Simulation summary

hafnium ditelluride in P-3m1 / optB86b-vdW / D_calc: 8.06 g cm⁻³ / signed distance to the hull of all other phases (positive above): -91 meV per atom / D(EF): 0.29 per eV per atom
Ti2Pt2PbSn in P-4m2 / evGW0 / computed energy gap: 1.0 eV
Cu16Se3S5 in P1 / r2SCAN / enthalpy of formation: -0.2 eV/atom
Ni2Ga3(11-20) in P-3m1, spin polarisation off / r2SCAN / vacuum work function: 4.8 eV
Ag2MgGeO4 in I-4 / r2SCAN / mean atomic volume: 14 Å³ per atom
K3ScAs2(110) in Ibam / r2SCAN / surface energy per unit area: 0.3 J m-2
Ti2Au2C in P-3m1 / r2SCAN / modulus of elasticity in shear: 53 GPa / Young's modulus E: 141 GPa
ZrNbC2 in P63/mmc / r2SCAN / mean atomic volume: 12 Å³ per atom
(NH4)3NaSn4F12 in P1 / HSEsol / mean atomic volume: 12 Å³ per atom
SnB2O4 in Ama2 / r2SCAN / magnetization M: 0.0 μB/atom
Li2AgMg2In3S8 in P-4 / HSE06 / computed energy gap: 2.8 eV
Na2Sn3O7 in P-1 / r2SCAN+rVV10 / bulk modulus B: 77 GPa
CsTa3SnSb2 in C2/m / r2SCAN+rVV10 / mean atomic volume: 27 Å³ per atom
TaIr4Si in P21/m / r2SCAN / mean atomic volume: 15 Å³ per atom
LiMgNiScO4 in P4/mmm / r2SCAN+U / mean atomic volume: 9 Å³ per atom
Bi2CdGeS6 in Pmn21 / r2SCAN+rVV10 / modulus of elasticity in shear: 9 GPa / Young's modulus E: 26 GPa
Cr5B4(110) in P42/mmc / r2SCAN / surface energy per unit area: 2.7 J m-2
AgHfTi2S6(2-1-11) in P-31m / r2SCAN / surface energy per unit area: 0.5 J m-2
LuSn2NbO6 in R3, neutral missing Nb atom, Nb-rich / r2SCAN / defect formation energy: 9.9 eV
NaCu6Ta8O24(110) in Pm-3 / r2SCAN / surface energy per unit area: 1.3 J m-2
La3NTe3 in Cmce / r2SCAN+rVV10 / modulus of elasticity in shear: 22 GPa / Young's modulus E: 57 GPa
V6Ni20ZnGa in P21/m / r2SCAN / mean atomic volume: 11 Å³ per atom
YCu2O4 in C2/c / r2SCAN+U / mean atomic volume: 11 Å³ per atom
Be2W3P4N12 in Cmcm / r2SCAN+rVV10 / modulus of elasticity in shear: 93 GPa / Young's modulus E: 226 GPa